C20H22F4O6S2 (C2, no. 5)
functional: r2SCAN+rVV10
gap slope with pressure: -71.7 meV/GPa
computed gap slope with log volume: 0.95 eV
computed least direct gap slope with log volume: 0.79 eV
hydrostatic bulk modulus: 13.3 GPa

Fe2O(BO3) (P21/c)
functional: r2SCAN+U
gap slope with pressure: -10.6 meV/GPa
computed gap slope with log volume: 1.63 eV
computed least direct gap slope with log volume: 1.62 eV
log moment slope with log volume: 0.09
hydrostatic bulk modulus: 154 GPa

BaAg2SiSe2S2 (C2)
functional: r2SCAN+rVV10
gap slope with pressure: -32.7 meV/GPa
computed gap slope with log volume: 1.42 eV
computed least direct gap slope with log volume: 1.46 eV
hydrostatic bulk modulus: 43.5 GPa

Al2F2K2O3 (C2/m, no. 12)
functional: r²SCAN
gap slope with pressure: 102 meV/GPa
computed gap slope with log volume: -4.61 eV
computed least direct gap slope with log volume: -4.61 eV
hydrostatic bulk modulus: 45.2 GPa

Cr(SO4)2 (P1)
functional: r2SCAN+U
gap slope with pressure: 10.7 meV/GPa
computed gap slope with log volume: -0.50 eV
computed least direct gap slope with log volume: -0.57 eV
log moment slope with log volume: 0.69
hydrostatic bulk modulus: 46.2 GPa

K2MnO7V2 (P-42_1m, no. 113)
functional: r2SCAN+U
gap slope with pressure: -53.4 meV/GPa
computed gap slope with log volume: 1.96 eV
computed least direct gap slope with log volume: 1.89 eV
log moment slope with log volume: 0.04
hydrostatic bulk modulus: 36.7 GPa

Mg6SnO8 (Fm-3m)
functional: r²SCAN
gap slope with pressure: 43.5 meV/GPa
computed gap slope with log volume: -6.05 eV
computed least direct gap slope with log volume: -6.06 eV
hydrostatic bulk modulus: 139 GPa

AlRb6Sb3 (P2_1/m, no. 11)
functional: r2SCAN+rVV10
gap slope with pressure: 136 meV/GPa
computed gap slope with log volume: -2.14 eV
computed least direct gap slope with log volume: -2.95 eV
hydrostatic bulk modulus: 15.8 GPa

CsLiCl2 (P4/nmm)
functional: r2SCAN+rVV10
gap slope with pressure: 194 meV/GPa
computed gap slope with log volume: -4.24 eV
computed least direct gap slope with log volume: -4.11 eV
hydrostatic bulk modulus: 21.9 GPa

Mg2InTaO6 (R3)
functional: r²SCAN
gap slope with pressure: 19.1 meV/GPa
computed gap slope with log volume: -3.23 eV
computed least direct gap slope with log volume: -3.51 eV
hydrostatic bulk modulus: 169 GPa

α-Eu2GeS4
functional: r²SCAN
gap slope with pressure: -49.9 meV/GPa
computed gap slope with log volume: 1.86 eV
computed least direct gap slope with log volume: 1.86 eV
log moment slope with log volume: 0.01
hydrostatic bulk modulus: 37.2 GPa

B2Ba2CoO6 (C2/m, no. 12)
functional: r2SCAN+U
gap slope with pressure: -6.4 meV/GPa
computed gap slope with log volume: 0.37 eV
computed least direct gap slope with log volume: 0.51 eV
log moment slope with log volume: 0.00
hydrostatic bulk modulus: 58.3 GPa

Ba4O9Ta2 (P-3c1, no. 165)
functional: r²SCAN
gap slope with pressure: 40.2 meV/GPa
computed gap slope with log volume: -3.14 eV
hydrostatic bulk modulus: 78.0 GPa

Li2O7S2 (Pnma, no. 62)
functional: r²SCAN
gap slope with pressure: 60.9 meV/GPa
computed gap slope with log volume: -2.32 eV
computed least direct gap slope with log volume: -2.35 eV
hydrostatic bulk modulus: 38.1 GPa

tetradymite (Bi2STe2) (R-3m, no. 166)
functional: r2SCAN+rVV10
gap slope with pressure: -160 meV/GPa
computed gap slope with log volume: 4.44 eV
computed least direct gap slope with log volume: 4.44 eV
hydrostatic bulk modulus: 27.7 GPa

Mg5P4Sr (P-3m1, no. 164)
functional: r²SCAN
gap slope with pressure: -30.4 meV/GPa
computed gap slope with log volume: 1.88 eV
computed least direct gap slope with log volume: 0.59 eV
hydrostatic bulk modulus: 61.7 GPa